Within r2SCAN+U, TiTaO4 (I41md, tetragonal) is found to have a bulk modulus K of 225 GPa. CaRu2Zn2B (P4/mmm, tetragonal) was studied in r2SCAN, where its Ru–B nearest-neighbor distance equals 2.09 Å, its Zn–Zn nearest-neighbor distance equals 2.52 Å and its Ca–B nearest-neighbor distance equals 2.70 Å.